Simulation summary

compound; symmetry; system; theory; remark; result
a single Ru adatom on Mo(110) with Cu in a quarter of its top layer; -; -; transition-state theory on RPBE with r²SCAN+rVV10's prefactor; "not checked against measurements; the added element's arrangement is assumed"; "hopping rate per path in the easiest direction at 25 °C 1.2e-05 s⁻¹; hopping rate per path in the easiest direction at 100 °C 0.033 s⁻¹; hopping rate per path in the easiest direction at 250 °C 290 s⁻¹; hopping rate per path in the easiest direction at 400 °C 43000 s⁻¹"
titanium monoaluminide (TiAl); P4/mmm, No. 123; Al randomly substituted for Ti, 2.9 per 100 lattice sites, or 6% of the Ti sites; LDA on PBEsol geometries; -; electronic density of states at the Fermi energy, N(EF) 0.80 states/(eV atom)
flat, uncovered (100) face of TiSi in the FeB structure, ending in a layer of Ti atoms; -; cut with its top layer 0.86 Å above the next (Si) layer, primitive surface cell; LAK + Boltzmann transport; the same calculation in r2SCAN missed its lab check on pure metals; "drift-momentum loss fraction 1 − p on electron scattering (specular = 0) 0.263; Δρ·d per surface, thick-film limit, averaged over current directions 15.14 μΩ cm nm; (ρ_film − ρ0)·t/2 for a thick film with two identical surfaces, j ∥ [010] 16.53 μΩ cm nm; (ρ_film − ρ0)·t/2 for a thick film with two identical surfaces, j ∥ [001] 13.75 μΩ cm nm; 1 - p, unrelaxed (0 for a specular surface) 0.241; resistivity increase due to surface scattering times film thickness, per surface, for thick films with specularity set to zero 57.61 μΩ cm nm"
slab of AlN(0001) passivated with NH2 on ¾ of its uppermost Al atoms and NH3 on the remaining ¼, after one-for-one replacement of NH2 by Cl to a coverage of 3.0 Cl/nm²; -; 1.00 nm² cell; RPBE//r²SCAN+rVV10; the polar slab has an unscreened field; change in the vacuum level from the unmodified surface, with potentials aligned deep in the slab 0.93 eV
bare (0001) face of cobalt; -; "MoCl5 adsorbed on a full inhibitor layer of acetic acid (bound by AcOH → C2H3O2* + ½ H2; 6.8 per nm²), less one molecule per cell,, 1.47 nm² cell"; r²SCAN+rVV10; "it binds more strongly between the inhibitors; the adsorbed precursor is ionized, so this holds only at about one per cell"; "shortest distance from the molecule's Cl to an inhibitor's H 2.49 angstrom; vertical distance of the precursor's Mo above the undisturbed layer's highest heavy atom 2.2 angstrom; total Bader charge of the adsorbed molecule -0.82 e"
Sc–O bond cleavage in ScF2(H2O)-OSc(OH)2(H2O) (a cluster model of Sc2O3) by F⁻ in aqueous solution; -; 3 further explicit waters, etchant at 1 mol/L, an alternative to the lowest path found, a path on which the metal first binds the new group; PBE0-D3(BJ)/SMD//B3LYP-D4; "this method missed its lab check; the metal has fewer neighbors than in many solids, so may react far more easily than its film; the metal may hold too few waters; ωB97M-V's barriers on metals are below measured ones; forms with a further bridge, which can be much lower, were left out"; ΔG‡(25 °C, largest rise from reactants or any earlier minimum) 48.3 kJ mol⁻¹
reaction Al(Me-amd)* → Al* + Me-amd* on Rh(111); -; Me-amd: N,N'-dimethylacetamidinate; RPBE//rev-vdW-DF2; this method puts whole depositions too far uphill; ΔEr (each adsorbed species calculated separately) 1.34 eV
a-InGaZnO (In:Ga:Zn = 1:3:6); -; "O atom (bonded to 1 In and 2 Zn; 3.36 Å from the defect) at an O vacancy holding one H (charge -1; as H on metal; the missing O was bonded to 2 In, 1 Ga and 1 Zn; nearest metals In at 2.0 Å, Zn at 2.0 Å, Ga at 2.5 Å, In at 2.6 Å and Zn at 3.1 Å)"; r²SCAN; "not checked against measurements; a learned potential made the glass; the structure isn't a minimum in HSE06; metals trap two of the electrons, and in HSE06 such forms are almost never as stable as charge +1; includes a lasting rearrangement of the glass; without the cell's charged background, about 0.2 eV higher per unit of positive charge; with the core hole its sign may differ"; "initial-state chemical shift of the O 1s binding energy from its mean in the defect-free film -0.52 eV; initial-state ΔBE(O 1s) vs. the same atom without the defect -0.08 eV"
amorphous Ga-Zn oxide (Ga:Zn = 1:2); -; "O atom (bonded to 1 Ga and 2 Zn; 1.58 Å from the defect) at interstitial H (charge -1; as a hydroxyl; nearest metals Zn at 2.4 Å, Ga at 2.4 Å, Zn at 2.4 Å, Zn at 2.7 Å and Zn at 2.7 Å)"; HSE06 on r²SCAN geometries; "such values missed their lab check; a learned potential made the glass; metals trap two of the electrons, and in HSE06 such forms are almost never as stable as charge +1"; ¹⁷O C_Q 3.74 MHz
amorphous In-Zn oxide (In:Zn = 2:1); -; "O atom (bonded to 3 In and 1 Zn; to 4 In without the defect; 3.63 Å from the defect) at interstitial H (charge -1; as a hydroxyl; nearest metals Zn at 2.2 Å, In at 2.6 Å, Zn at 2.9 Å, In at 3.1 Å and In at 3.1 Å)"; r²SCAN; "not checked against measurements; a learned potential made the glass; the structure isn't a minimum in HSE06; it may ionize in a larger cell; metals trap two of the electrons, and in HSE06 such forms are almost never as stable as charge +1; includes a lasting rearrangement of the glass; without the cell's charged background, about 0.2 eV higher per unit of positive charge; with the core hole its sign may differ"; "initial-state chemical shift of the O 1s binding energy from its mean in the defect-free film 0.05 eV; initial-state ΔBE(O 1s) vs. the same atom without the defect -0.14 eV"
amorphous gallium-zinc oxide (1:1 Ga:Zn); -; "O atom (bonded to 2 Ga and 1 Zn; 3.48 Å from the defect) at an O vacancy (charge +2; the missing O was bonded to 2 Ga and 2 Zn; nearest metals Ga at 1.8 Å, Ga at 2.4 Å, Zn at 2.5 Å, Zn at 2.8 Å and Zn at 2.8 Å)"; r²SCAN; "not checked against measurements; a learned potential made the glass; includes a lasting rearrangement of the glass; without the cell's charged background, about 0.2 eV higher per unit of positive charge; with the core hole its sign may differ"; "initial-state chemical shift of the O 1s binding energy from its mean in the defect-free film -0.54 eV; initial-state ΔBE(O 1s) vs. the same atom without the defect -0.14 eV"
gas-phase dissociation Zr(OtBu)4 → Zr(OtBu)3 + OtBu; -; -; B2GP-PLYP-D3(BJ)//ωB97X-D3(BJ); not checked against measurements; bond strength (BDE, 0 K) 5.16 eV
adsorbate-free W (110) facet; -; "surface W atom (bonded to 10 W, and to N of the adsorbate; level with the adsorbate-free surface's top heavy atom) beside reacted NF3 (split into N (on W) and 3 × F (on W)), coverage 0.88 per nm²"; r²SCAN+rVV10; other products may be lower; "d_min(W–W) 2.63 angstrom; longest W–W bond length 3.23 angstrom; surface–adsorbate W–N bond length 1.96 angstrom"
amorphous SiO2 with 4.1 OH/nm²; -; reaction O-H* + butanal → O-(butanal·H)*, 1.45 nm² cell; rev-vdW-DF2//r²SCAN+rVV10; "r2SCAN+rVV10 missed its lab check on barriers; one patch of a glass that a learned potential made; the slab has a lower form"; "barrier height measured from the adsorbed state 1.15 eV; ETS relative to the separated reactants 0.01 eV"
gaseous Ta(NMe2); -; name: (dimethylamido)tantalum; r²SCAN-D4//ωB97X-D3(BJ); -; electronic energy difference E(quintet) − E(triplet) 0.18 eV
gaseous ZrHCl; -; name: chlorohydridozirconium; B2GP-PLYP-D3(BJ)//ωB97X-D3(BJ); not checked against measurements; "ionization energy without geometry relaxation 7.25 eV; adiabatic ionisation energy 7.02 eV; adiabatic electron affinity (AEA) 1.05 eV; vertical detachment energy of the anion 1.15 eV"
(Y, P) co-doped rutile TiO2 with 1 Y and 1 P on Ti sites in 8 formula units; -; lowest arrangement found, stress-free, space group P1, the ideal rutile cell's axes a ≤ b; GGA-PBEsol; not checked against measurements; "a 4.641 angstrom; lattice parameter b 4.744 angstrom; cell parameter along the c axis 3.012 angstrom; V_cell/Z 33.12 Å3; largest deviation of α, β or γ from 90° 2.0 °"
a-InGaZnO (In:Ga:Zn = 1:1:4); -; "Zn atom (bonded to 4 O; to 5 O without the defect; 3.62 Å from the defect) at an O vacancy (charge 0; the missing O was bonded to 1 In, 1 Ga and 1 Zn; nearest metals Ga at 1.4 Å, Zn at 1.5 Å, In at 2.8 Å, Ga at 3.3 Å and Zn at 3.5 Å)"; HSE06 on r²SCAN geometries; "such values missed their lab check; a learned potential made the glass"; ⁶⁷Zn C_Q -8.7 MHz
Al occupying one In site near the interface between (001)-oriented bixbyite In2O3 and an amorphous Al2O3 overlayer; -; 3.7 Å into the bixbyite In2O3 from interface 1; HSE; "one site in one model; shallow levels aren't counted"; energetically favoured charge state throughout the energy gap of In2O3 in the bixbyite structure 0.00 e
clean (2×1)-reconstructed Si0.75Ge0.25(001) under −1.0% epitaxial strain, matched to Si; -; "reaction SiH4(g) → SiH3* + H* (dissociative adsorption; SiH3 goes to the Ge atom and H to the Si atom) at the two atoms of one dimer (bare Si and bare Ge), 2.36 nm² cell"; HSE06-D3(BJ)//r²SCAN+rVV10; "r2SCAN+rVV10 missed its lab check on barriers; one random arrangement of the alloy"; "ΔE‡ (from the adsorbed state) 0.48 eV; ETS relative to separated reactants -0.09 eV; backward reaction barrier 1.87 eV; overall activation energy, largest rise from any state to a later one 0.48 eV"
substitutional N at the O site in a-InGaZnO with In:Ga:Zn = 1:3:2; -; at an O site originally bonded to Ga at 1.84 Å, Zn at 1.98 Å, Ga at 2.01 Å, Zn at 2.16 Å; HSE; "a learned potential made the glass; not checked against measurements, and a related check on crystals missed; the RPA puts such levels lower in energy; one site in one model"; (+/−) transition level below the conduction band 1.04 eV
low-density a-InGaZnO4 model with ρ = 5.53 g·cm⁻³; -; "In atom (neighbours O at 2.08, 2.11, 2.17, 2.17, 2.29 and 2.59 Å; nearest metal In at 3.18 Å; 5.01 Å from the defect) at an O vacancy (charge +1; the missing O was bonded to 4 In; nearest metals In at 2.2 Å, In at 2.3 Å, In at 2.5 Å, In at 2.5 Å and Ga at 3.5 Å)"; HSE06 on r²SCAN geometries; "not checked against measurements; a learned potential made the glass; this method's Ga and In couplings were 30 to 70% too small in two measured radicals; the isotropic part lacks core polarization; this form is never the stable one in HSE06"; "isotropic part of the ¹¹⁵In hyperfine tensor 95.0 MHz; ¹¹⁵In A-tensor principal value (smallest by absolute value) 91.0 MHz; intermediate-magnitude principal value of the ¹¹⁵In hyperfine tensor 91.0 MHz; largest-magnitude principal value of the ¹¹⁵In hyperfine tensor 101 MHz"
Se-doped GaAs (F-43m, 6.9×10²⁰ cm⁻³, 3.12% of As sites substituted); -; periodic array of neutral dopants, at the undoped r2SCAN lattice, no spin-orbit coupling; LAK on r²SCAN geometries; the same calculation in HSE06 missed its lab check; computed doped-minus-undoped band gap difference using the host-like band edges -0.056 eV
the reaction Al(CH3)3F* → Al(CH3)2F* + CH3* on Al-terminated Al3Ta(110); -; -; r²SCAN+rVV10//rev-vdW-DF2; this method puts whole depositions too far uphill; ΔEr (each adsorbed species calculated separately) -0.62 eV